Compound, Space group, Case, Theory, Remark, Result
LaCrS3, Pnma, "(010) surface, 3.8 Å film", HSE, -, electron affinity 4.78 eV
BeCd2SeTe2(100), I-4m2, 8.5 Å slab, HSE, -, computed band gap 2.16 eV
Cr3Rh7, C2/m, -, GGA-PBEsol, not the ground state, density of states within about 0.2 eV of the Fermi level 1.044 states/eV per atom; spin polarisation near the Fermi level 25.83 %; shear modulus (Hill average) 162.6 GPa; Young's modulus (Hill average) 402.9 GPa; largest spin moment on one atom 1.831 μB; Poisson's ratio (Hill average) 0.239
monoclinic AlNbO4, C2/m, "Mn substituting for Nb, 1 in 6", GGA-PBEsol, doubtful: the cell isn't fully relaxed, substitution energy 5.59 eV
MgCd2S2Se, Cm, "neutral Mg interstitial, 36-atom cell", HSE, -, largest shift of a host atom 1.654 Å
cobalt phosphosulfide (CoPS), P2_1/c, "(001) slab, 13.3 Å slab", HSE, -, computed smallest direct gap 1.241 eV
fluorite-type purple plague, -, "Pb_Al defect, 1 in every 16 substituted", WC, -, density of states within about 0.4 eV of the Fermi level 0.282 states/eV per atom
BMg2Pt6, Fm-3m, -, r²SCAN, -, density of states within about 0.4 eV of the Fermi level 0.464 states/eV per atom